DFT results

permingeatite (Cu<sub>3</sub>SbSe<sub>4</sub>), Na<sub>Sb</sub> center, on 1 of 4 sublattice sites; r2SCAN+D3(BJ)-ATM; substitutional energy -0.3 eV
Ba<sub>2</sub>Au<sub>5</sub>Ag<sub>5</sub> in Pmmm, Cs<sub>Ba</sub> center (next to 12 Ag and 6 Au), 12.5% Cs doping; DFT (r2SCAN); lattice constant a 4.573 Å; lattice parameter b 5.777 Å; lattice constant c 10.25 Å; avg. dopant–NN distance (18 neighbors) 3.644 Å; relative change in volume per atom 0.556 %
(11-20)-oriented NiAs-type MgSe surface, film thickness 11.5 Å; DFT (r2SCAN); computed minimum direct band gap 2.898 eV; vs observed: bulk MgSe (zinc blende, F-43m): band gap 4.05 eV (300 K)
Cu3PS2Se2 in Pmn21, Bi substituting for Se (site 1 of 2), 1 in 8; r2SCAN+D4; computed ε(lowest unoccupied) − ε(highest occupied) 0.036 eV
ScNiZn<sub>4</sub> in Pmma, Hf<sub>Sc</sub> center, on 1 of 4 sublattice sites; WC (remark: doubtful: it includes the strain energy of another functional's geometry); substitutional energy 0.3 eV
InGa<sub>2</sub>AlP<sub>4</sub> in Amm2; DFT (r2SCAN); lattice constant a 3.932 Å; lattice parameter b 7.867 Å; lattice constant c 22.31 Å
(100)-oriented Mn<sub>2</sub>Ga<sub>5</sub> surface in P4/mbm, film thickness 13.0 Å; hybrid DFT (HSE06); magnetic moment 1.0 μB per atom
K<sub>4</sub>BaU<sub>3</sub>O<sub>12</sub> in Im-3m, F<sub>O</sub> center (next to 2 U), on 1 of 24 sublattice sites; DFT (r2SCAN); computed largest E<sub>g</sub> near the Fermi energy 1.909 eV; computed ε(lowest unoccupied) − ε(highest occupied) 0.000 eV
(010)-oriented Sc<sub>2</sub>InN<sub>3</sub> surface in C2/c, film thickness 9.6 Å; HISS; computed band-gap energy 1.9 eV
scheelite-type ScVO4 in I41/a, (001) surface, 10.6 Å film; DFT-PBEsol; γ<sub>surf</sub> 0.6 J m⁻²
(11-20)-oriented Eu<sub>2</sub>PBr surface in R-3m, film thickness 6.3 Å; DFT-PBEsol; DOS within ~0.2 eV of E<sub>F</sub> 1.958 states/eV per atom; spin polarisation in the vicinity of the Fermi level 99.98 %; max. atomic spin moment m<sub>s</sub> 6.851 μB
BeAg2GeS4 in I-4, Ge-site Bi (Bi_Ge), substituted fraction x = 1/4; DFT-PBEsol (remark: doubtful: the moment doesn't fit the electron count, so bands are partly filled on this k-mesh); cell spin magnetic moment 0.781 μB; max. atomic spin moment m<sub>s</sub> 0.087 μB
LaScGa<sub>2</sub> in Fm-3m, H<sub>i</sub><sup>0</sup> center, 32-atom supercell, elemental reference states; DFT-PBEsol (remark: doubtful); E<sub>form</sub> -0.1 eV
YScNb3C4 in Cm; r2SCAN+SOC (remark: doubtful: it includes the strain energy of another functional's geometry); ΔH<sub>mix</sub> relative to Sc<sub>2</sub>Nb<sub>3</sub>C<sub>4</sub> (C2/m) and Y<sub>2</sub>Nb<sub>3</sub>C<sub>4</sub> (C2/m) 11.25 meV atom⁻¹
AlSiTe in C2/m; r2SCAN+rVV10; lattice constant a 6.915 Å; lattice parameter b 3.995 Å; lattice constant c 12.02 Å; mass density 3.724 g/cm³; mean nearest-neighbour distance 2.498 Å; mean interatomic distance between tellurium and its 3 nearest neighbouring atoms 2.645 Å
SrFeO2Cl in C2/m; DFT-PBEsol (remark: not the ground state); DOS within ~0.2 eV of E<sub>F</sub> 0.419 states/eV per atom; spin polarisation in the vicinity of the Fermi level -60.08 %; modulus of rigidity (Hill average) 23.53 GPa; aggregate Young's modulus Y (VRH) 62.58 GPa; max. atomic spin moment m<sub>s</sub> 3.124 μB; Voigt-Reuss-Hill Poisson ratio ν<sub>VRH</sub> 0.330
Ge2Si in P2/m, (001) surface, 9.7 Å film, hydrogen-capped; DFT-PBEsol; IP 4.6 eV
Mg<sub>2</sub>C<sub>3</sub> in C2/m; N12; volume 11 Å^3/atom
BaMgS<sub>2</sub>, slab cut parallel to the (001) plane, around 9 Å in thickness, indices relative to the ordered structure's axes, outermost Ba exchanged for Sr; HISS; IP 5.6 eV
(11-20)-oriented VMo<sub>3</sub>Ga<sub>2</sub>C<sub>2</sub> surface in P3m1, film thickness 7.5 Å; DFT (LDA); DOS within ~0.2 eV of E<sub>F</sub> 0.747 states/eV per atom
TlSe-type InGaTe2 in I4/mcm, Cd substituting for In, 1 in 8; DFT (r2SCAN); substitutional energy 0.7 eV
(10-10)-oriented BaHfS<sub>3</sub> surface in R-3c, film thickness 6.1 Å; DFT (r2SCAN); computed minimum direct band gap 2.177 eV
ScPd<sub>2</sub>Ni in P4/mmm; DFT-PBEsol; lattice constant a 3.905 Å; lattice constant c 3.758 Å
(110)-oriented SrCuGe surface in I4<sub>1</sub>md, film thickness 7.6 Å; vdW-DF3-opt1; DOS within ~0.2 eV of E<sub>F</sub> 0.679 states/eV per atom
La<sub>4</sub>PdSn<sub>3</sub> in Pmm2, Sn<sub>La</sub><sup>0</sup> center (next to 2 La, 2 Pd and 5 Sn), 32 atoms/cell; rev-vdW-DF2; DOS within ~0.4 eV of E<sub>F</sub> 0.879 states/eV per atom
GaAl<sub>4</sub>P<sub>2</sub>As<sub>3</sub> in I-4m2, V<sub>As</sub><sup>0</sup> center (site 2 of 2), 50 atoms/cell; DFT-PBEsol; computed largest E<sub>g</sub> near the Fermi energy 0.457 eV; computed ε(lowest unoccupied) − ε(highest occupied) 0.000 eV
(110)-oriented ordered Mg<sub>0.5</sub>Zn<sub>0.5</sub>Pd surface in P4/mmm, film thickness 8.3 Å; PET-OMAD-S (machine-learned potential); γ<sub>surf</sub> 1.3 J m⁻²
Nb<sub>2</sub>Au in P4/nmm; hybrid DFT (HSE06); DOS within ~0.2 eV of E<sub>F</sub> 0.591 states/eV per atom
Ge<sub>5</sub>Si in P2/m; hybrid DFT (HSE06); computed largest E<sub>g</sub> near the Fermi energy 0.938 eV; computed ε(lowest unoccupied) − ε(highest occupied) 0.938 eV
(10-10)-oriented Mg<sub>3</sub>Y<sub>3</sub>RhPd<sub>2</sub> surface in P-62m, film thickness 19.0 Å; optPBE-vdW; DOS within ~0.2 eV of E<sub>F</sub> 0.737 states/eV per atom
hexagonal Sb<sub>2</sub>Te in P-3m1, Fe<sub>Sb</sub> center (site 2 of 3), on 1 of 24 sublattice sites; r2SCAN+rVV10; cell spin magnetic moment 4.02 μB; max. atomic spin moment m<sub>s</sub> 3.409 μB
CoNiSi in Pnma; DFT (r2SCAN); volume 10 Å^3/atom